Simulation summary

Zn4GeSiO8 (#82), Cu_i^0, 28-atom supercell; DFT (PBEsol); theoretical widest gap near the Fermi level 1.253 eV; theoretical gap between filled and empty levels 0.000 eV